Simulation summary

SrCuO$_{4}$ (P$\bar{1}$, No. 2) by r2SCAN (remark: doubtful: two programs disagree under PBEsol) → directional harmonic mean hole mass ⟨1/m$_{h}$*⟩⁻¹ 3.410 m_0
KVCl6 (F-43m) by LDA (remark: doubtful) → directional harmonic mean hole mass ⟨1/m$_{h}$*⟩⁻¹ 1.910 m_0
SrCaZr$_{2}$O$_{6}$ (Pmn2$_{1}$, No. 31) by MS0 (remark: doubtful) → directional harmonic mean hole mass ⟨1/m$_{h}$*⟩⁻¹ 3.533 m_0
RbLi2AcBiSb (C2/m, #12) by mBEEF → directional harmonic mean hole mass ⟨1/m$_{h}$*⟩⁻¹ 0.276 m_0
ZrHf$_{2}$Se$_{5}$S (Cm, No. 8) by r²SCAN+D3(BJ) → directional harmonic mean hole mass ⟨1/m$_{h}$*⟩⁻¹ 0.591 m_0, G$_{Hill}$ 24.52 GPa, VRH-averaged elastic modulus E 59.63 GPa, ZrHf$_{2}$Se$_{6}$–ZrHf$_{2}$S$_{6}$ mixing energy (P$\bar{3}$1m endmembers as reference) 1.233 meV atom⁻¹, VRH Poisson's ratio 0.216
Rh$_{2}$As$_{2}$TeSe (P2$_{1}$, No. 4) by r2SCAN (remark: doubtful) → directional harmonic mean hole mass ⟨1/m$_{h}$*⟩⁻¹ 0.316 m_0
Nb$_{2}$Mo$_{2}$O$_{11}$ (R$\bar{3}$m, No. 166), 2D slab, 2L by mTASK (remark: doubtful) → directional harmonic mean hole mass ⟨1/m$_{h}$*⟩⁻¹ 1.561 m_0
GaAl2P3 (Cc) by PBEsol → directional harmonic mean hole mass ⟨1/m$_{h}$*⟩⁻¹ 0.299 m_0, G$_{Hill}$ 47.98 GPa, VRH-averaged elastic modulus E 121.4 GPa, VRH Poisson's ratio 0.266, empirically estimated Vickers hardness 7.244 GPa, isotropic aggregate V$_{P}$ 7.143 km s⁻¹